| Compound | Case | Method | Effective coordination number (ECN) of N | Mean bond distance of N to its bonded neighbours [Å] |
|---|---|---|---|---|
| wurtzite-type GaN with beryllium substituted on 25% and germanium on 25% of the cation sites | stress-free, one quasi-random Ga24Be12Ge12N48 cell | r2SCAN+rVV10 | 3.9 | 1.877 |
| In-Y codoped zincblende AlN with 16.7% and 16.7% of the cations replaced, respectively | stress-free, one quasi-random Al32In8Y8N48 cell | r2SCAN+rVV10 | 3.5 | 1.958 |
| Be-Sn codoped zincblende AlN with 12.5% and 12.5% of the cations replaced, respectively | stress-free, one quasi-random Al36Be6Sn6N48 cell | r2SCAN+rVV10 | 3.9 | 1.897 |
| AlN in the NaCl (B1) structure containing 12.5% lithium and 12.5% tantalum on the metal sites | stress-free, one quasi-random Al36Li6Ta6N48 cell | r2SCAN+rVV10 | 5.7 | 2.044 |